BaSc2O4 (space group C2/c) was studied in r²SCAN, where its mean Bader effective charge QB of Ba equals 1.55 e, its mean Bader effective charge QB of Sc equals 2.05 e and its mean Bader effective charge QB of O equals -1.41 e. Within r²SCAN, BaSiH6 (space group R-3m) is found to have a mean Bader effective charge QB of Ba of 1.49 e, a mean Bader effective charge QB of Si of 2.81 e and a mean Bader effective charge QB of H of -0.72 e.